Calculated properties

Task: estimate the r2SCAN result for LaMn2Sb2 in P-3m1.
Answer: energy of formation -0.69 eV per atom

Task: estimate the GLLB-SC result for ordered BeS$_{0.5}$Se$_{0.5}$ in #122.
Answer: calculated band gap 4.51 eV

Task: estimate the HSE06 result for BeCu$_{2}$BrCl$_{3}$ in #8 (-0.8% biaxial strain in the (010) plane).
Answer: volume 21.9 Å³ per atom

Q: What does PBEsol give for TaHf2W3 in P4/mmm?
A: The bulk modulus is 206 GPa.